Calculated properties

ZrReFe (Amm2) by r2SCAN+rVV10 => calculated density 11.47 g/cm^3, energy relative to competing phases 21 meV per atom, cohesive energy Ec 6.58 eV/atom, total density of states (TDOS) at EF 0.62 per eV per atom
InSiSe3 (R-3) by r²SCAN => calculated density 4.82 g/cm^3, energy relative to competing phases -34 meV per atom, cohesive energy Ec 3.55 eV/atom
Al2SeO6 (P4_2/mnm) by r²SCAN => calculated density 4.76 g/cm^3, energy relative to competing phases 27 meV per atom, cohesive energy Ec 5.05 eV/atom
Ru5Hf4Dy (P4/mmm) by r²SCAN => calculated density 13.23 g/cm^3, energy relative to competing phases -6 meV per atom, total density of states (TDOS) at EF 0.23 per eV per atom
Rb2GeTeO6 (R3) by r2SCAN+rVV10 => calculated density 5.10 g/cm^3, energy relative to competing phases 23 meV per atom, cohesive energy Ec 4.20 eV/atom
tricalcium uranate (Ca3UO6) (R-3) by r²SCAN => calculated density 4.95 g/cm^3, energy relative to competing phases -44 meV per atom, cohesive energy Ec 6.30 eV/atom
PtZnGe (F-43m) by r²SCAN => calculated density 10.68 g/cm^3, energy relative to competing phases 31 meV per atom, cohesive energy Ec 4.07 eV/atom, total density of states (TDOS) at EF 0.39 per eV per atom
W7TaSr24O48 (P-1) by r2SCANh => calculated density 6.31 g/cm^3, energy relative to competing phases 13 meV per atom
La4PtCu3 (Pmm2) by r²SCAN => calculated density 7.74 g/cm^3, energy relative to competing phases 30 meV per atom, cohesive energy Ec 4.57 eV/atom, total density of states (TDOS) at EF 0.85 per eV per atom
tetragonal strontium magnesium tungstate by r²SCAN => calculated density 6.44 g/cm^3, energy relative to competing phases -48 meV per atom, cohesive energy Ec 6.05 eV/atom
Hf2TiN3 (I4/mmm) by r²SCAN => calculated density 11.22 g/cm^3, energy relative to competing phases 32 meV per atom, cohesive energy Ec 7.23 eV/atom, total density of states (TDOS) at EF 0.34 per eV per atom
MoGdBa2O6 (C2/m) by r2SCAN+U => calculated density 6.83 g/cm^3, energy relative to competing phases -18 meV per atom
Mg2SrAs2 (P-3m1) by r²SCAN => calculated density 3.81 g/cm^3, energy relative to competing phases -126 meV per atom, cohesive energy Ec 3.35 eV/atom
Ru2Sc3Li (P-3m1) by r²SCAN => calculated density 5.62 g/cm^3, energy relative to competing phases 52 meV per atom, cohesive energy Ec 4.79 eV/atom, total density of states (TDOS) at EF 0.51 per eV per atom
GaLi3Cs2O4 (Ibam) by r²SCAN => calculated density 4.70 g/cm^3, energy relative to competing phases -26 meV per atom, cohesive energy Ec 3.95 eV/atom
ZnPbAsP (I212121) by r²SCAN => calculated density 6.23 g/cm^3, energy relative to competing phases 122 meV per atom, cohesive energy Ec 2.73 eV/atom, total density of states (TDOS) at EF 0.00 per eV per atom
BiTmTe3 (R-3m) by r2SCAN+U+rVV10 => calculated density 7.36 g/cm^3, energy relative to competing phases 40 meV per atom
ScNiZn (Pnma) by r²SCAN => calculated density 6.13 g/cm^3, energy relative to competing phases 20 meV per atom, cohesive energy Ec 3.84 eV/atom, total density of states (TDOS) at EF 0.49 per eV per atom
MnGe2Se4 (C2/m) by r2SCAN+U+rVV10 => calculated density 4.71 g/cm^3, energy relative to competing phases 33 meV per atom
W3NbTa6 (P4/mmm) by r²SCAN => calculated density 16.63 g/cm^3, energy relative to competing phases 14 meV per atom, cohesive energy Ec 7.86 eV/atom, total density of states (TDOS) at EF 0.97 per eV per atom
SrPd4Si4 (I4/m) by r²SCAN => calculated density 6.48 g/cm^3, energy relative to competing phases 14 meV per atom, cohesive energy Ec 4.75 eV/atom, total density of states (TDOS) at EF 0.14 per eV per atom
RuSi31 (Cm) by r²SCAN => calculated density 2.51 g/cm^3, energy relative to competing phases 99 meV per atom, cohesive energy Ec 4.67 eV/atom
RuCd31O16Te16 (C2) by r²SCAN => calculated density 6.45 g/cm^3, energy relative to competing phases 156 meV per atom, cohesive energy Ec 2.64 eV/atom, total density of states (TDOS) at EF 0.00 per eV per atom
CrSe7F48 (R-3) by HSE06+D3 => calculated density 3.09 g/cm^3, energy relative to competing phases 9 meV per atom